| Compound | Symmetry | Functional | Result |
|---|---|---|---|
| Co2Ni5Pd2 | C2/m | DFT (r2SCAN) | volume magnetization μ0M 0.90 T; Fermi-level spin polarization -72 % |
| rubidium chromium molybdenum oxide (RbCrMo₂O₈) | P-3, trigonal | r2SCAN+U | volume magnetization μ0M 0.17 T |